Calculated properties

| formula | case | functional | N(E) within ~0.2 eV of E_F [states/eV per atom] | spin polarization around the Fermi energy [%] | max. atomic spin moment m_s [μB] |
|---|---|---|---|---|---|
| YFe4Ge2 | (100) film, about 7 Å thick, with Pb for the outermost Ge | r²SCAN | 0.817 | -23.82 | 2.685 |